Ga vacancy near the interface of Al2O3 on GaN(0001), 0.8 Å into GaN from interface 1, Ga-face GaN (0001) / Al2O3, mixed 3 N, 1 O coordination / HSE (remark: one site in one model; the defect moves or rebonds away from this site; includes a wider rearrangement of the stack; not converged with the cell's size; this method missed its lab check) / transition level above valence band of GaN (+4/+3) 0.22 eV / transition level below conduction band of GaN (+4/+3) 2.99 eV / transition level above valence band of amorphous Al2O3 (+4/+3) 0.64 eV / transition level below conduction band of amorphous Al2O3 (+4/+3) 4.80 eV / transition level above valence band of GaN (+3/+2) 1.57 eV / transition level below conduction band of GaN (+3/+2) 1.64 eV